Simulation summary

compound, space group, theory, result
AlAsO4, I41md, r2SCAN, electron effective mass m* 0.36 m_0
Li₆AuZn, No. 200, "a learned potential, quasi-harmonic to first order, on a structure that the potential relaxed and DFT didn't", "average linear thermal expansion coefficient at 300 K (machine-learning potential) 34.0 ppm/K; Grüneisen parameter γ at 300 K (MLIP) 1.28; αV KT (300 K, ML potential) 2.91 MPa/K; linear thermal expansion coefficient along the a axis at 300 K from a machine-learning potential 34.0 ppm/K; αb (300 K, MLIP) 34.0 ppm/K; αc (300 K, MLIP) 34.0 ppm/K"
Sn₄As₃, No. 166, r²SCAN+rVV10, ρ 6.66 g/cm³; E_hull (compound itself excluded from the hull) -7 meV/atom; cohesive energy of the solid 3.38 eV/atom; total density of states (TDOS) at EF 0.26 per eV per atom
LaIr2Si2, I4/mmm, PBEsol, electron-phonon resistivity at 300 K along the direction of highest conductivity 12.94 micro-ohm cm; electrical resistivity anisotropy ratio (max/min) 2.59; phonon-limited electrical resistivity at 77 K from the Ziman formula 3.16 micro-ohm cm; phonon-limited temperature coefficient of resistivity α (300 K) 0.38 % per K; Drude scattering time τ at 300 K 13.9 fs; PBEsol plasma energy 4.01 eV
LiSrN, No. 131, r2SCAN, magnetic moment per atom 0.00 Bohr magnetons per atom
Sr2Pb3In6Te5, P4/mmm, r²SCAN+rVV10, magnetic moment per atom 0.00 Bohr magnetons per atom
Li₂IBr, No. 122, HSE06, calculated direct band gap 5.45 eV
Rb₂HgZnP₂, No. 44, r²SCAN+rVV10, mean atomic volume 27.4 Å³ per atom